compound, functional, remark, result
ZnSiAs2(110) covered by CuInS2(110), r2SCAN+rVV10 with HSE06 band edges, not checked against measurements, ΔEv (CuInS2 relative to ZnSiAs2) -0.51 eV; ΔEc (CuInS2 relative to ZnSiAs2) -1.02 eV
PdCoO2(01-12)/monoclinic Ga2O3(100) stack, r2SCAN+rVV10, this method failed a lab check: work of separation, ideal work of separation 1.67 J/m^2
Ti(0001)/LaScO3(001) stack, r2SCAN+rVV10, -, interface spacing 1.25 Å
a-Sr0.7Y0.3O1.15 in contact with Ge, dielectric-dependent PBE0, a learned potential made the glass; this method failed its lab check, calculated insulator band gap 4.671 eV
Mo0.75W0.25Se2 on PtSe2, r2SCAN+rVV10 with HSE06 band edges, -, ΔEc (Mo0.75W0.25Se2 relative to PtSe2) 0.327 eV
WSi2/ZnS(110) stack, r2SCAN with HSE06 band edges, this method failed a lab check: a barrier's change between two contacts on one III–V crystal; this method failed a lab check: a barrier's change between two nitrides or other such compounds on Si or Ge, Schottky barrier to the conduction band 1.47 eV; Schottky barrier to the valence band 1.88 eV
β-AlIn0.5Ga0.5O3–β-Ga2O3 heterointerface on a (010) β-AlIn0.5Ga0.5O3 substrate, a dielectric-dependent hybrid with spin–orbit coupling, -, ΔEc (β-Ga2O3 relative to β-AlIn0.5Ga0.5O3) -0.122 eV; calculated band gap Eg of β-AlIn0.5Ga0.5O3 5.136 eV; calculated band gap Eg of β-Ga2O3 4.935 eV
AlN(11-20) covered by Ba4As2O(001), r2SCAN+rVV10 with HSE06 band edges, -, ΔEv (Ba4As2O relative to AlN) 2.82 eV; ΔEc (Ba4As2O relative to AlN) -1.69 eV